Simulation summary

| crystal | system | functional | remark | Bader charge of the attacked In [e] | Bader charge of the leaving O [e] |
|---|---|---|---|---|---|
| InGaZnO₄ (amorphous) | reaction In-O + HF → In-F + H-O of one molecule with one In-O bond, at one 2.1 Å bond picked for a low product, with the attacked In bonded to 5 O, and the leaving O to 2 In and 2 Zn at angles of 101°, 119° and 128° to the bond, before the molecule comes | r²SCAN+rVV10 | a learned potential made the glass | 1.92 | -1.25 |